Simulation summary

Sr3VN3 [Cmcm], neutral N vacancy (site 1 of 2), 28-atom cell by DFT-PBEsol => net spin magnetisation per cell 1 Bohr magnetons
Y2C3N6 [No. 2], Cr replacing Y (Cr_Y), 1 of 6 replaced by DFT-PBEsol => net spin magnetisation per cell 2.999 Bohr magnetons, highest spin magnetic moment among all atomic sites 2.788 Bohr magnetons
CsNaTiO3 [Cmcm], P substituting for O (6-fold site), 1 in 18 by DFT-PBEsol (remark: doubtful: it relaxed to a cell whose proportions differ from the given one's by over 8%) => net spin magnetisation per cell 1 Bohr magnetons, highest spin magnetic moment among all atomic sites 0.431 Bohr magnetons
Ba2TiSnO6 [Fm-3m], Al substituting for Sn, 1 in 4 by BLYP (remark: doubtful) => net spin magnetisation per cell 0.005 Bohr magnetons, highest spin magnetic moment among all atomic sites 0.001 Bohr magnetons
ZnAl2O4 spinel [Fd-3m], P substituting for Zn, 1 in 8 by DFT-r2SCAN => net spin magnetisation per cell 1 Bohr magnetons, highest spin magnetic moment among all atomic sites 0.253 Bohr magnetons
SnTi2Ba3O9 [No. 35], neutral Ti vacancy defect (Vac_Ti), 30-atom supercell by DFT-r2SCAN => net spin magnetisation per cell 4 Bohr magnetons, highest spin magnetic moment among all atomic sites 0.699 Bohr magnetons
AgBC4N4 [P-43m], Ru substituting for Ag, 1 in 4 by OFR2 => net spin magnetisation per cell 3 Bohr magnetons, highest spin magnetic moment among all atomic sites 2.112 Bohr magnetons
AgKRbP [No. 11], neutral P vacancy defect (Vac_P), 32-atom supercell by DFT (LDA) (remark: doubtful) => net spin magnetisation per cell 0.001 Bohr magnetons, highest spin magnetic moment among all atomic sites 0.000 Bohr magnetons